compound	symmetry	functional	ρph(300 K) along the highest-conductivity axis, with SOC [micro-ohm cm]	resistivity anisotropy ρ_max/ρ_min with SOC	phonon-limited resistivity at 77 K from the Ziman formula, including spin-orbit coupling [micro-ohm cm]	phonon-limited TCR at 300 K with SOC [% per K]	τ_Drude (300 K, SOC) [fs]	unscreened plasma energy ħω_p (PBEsol, spin-orbit interaction included) [eV]
HgPd₂	Immm, #71	DFT-PBEsol	2.77	1.19	0.54	0.351	41.4	6.33
TcOsAl2	P4/nmm	DFT-PBEsol	22.88	6.15	4.46	0.374	12.7	3.48